{"formula": "Ga2InAsSb2", "sg": "Imm2", "xc": "PET-OMat-S (machine-learned potential)", "lowest zone-center optical phonon frequency (negative if imaginary) [cm⁻¹]": 52.70}
{"formula": "MgGeN₂", "sg": "R3̄m, No. 166", "case": "ε = +1.6% along [0001], all other strain components zero", "xc": "DFT (PBE)", "total energy per atom referenced to zero strain [meV atom⁻¹]": 3.028, "tension-positive uniaxial stress [GPa]": 6.447}
{"formula": "In₂AlAs₃", "sg": "P3m1, No. 156", "xc": "DFT (PBEsol)", "Voigt–Reuss–Hill shear modulus [GPa]": 29.90, "Young's modulus E in the Hill approximation [GPa]": 76.94, "elastic modulus C11 [GPa]": 105.8, "elastic modulus C12 [GPa]": 40.27, "elastic modulus C13 [GPa]": 33.67}
{"formula": "MoAg", "sg": "Cmmm", "case": "-1.6% biaxial strain in the (001) plane", "xc": "MACE-MPA-0 (machine-learned potential)", "average volume per atom [Å³ per atom]": 16.3}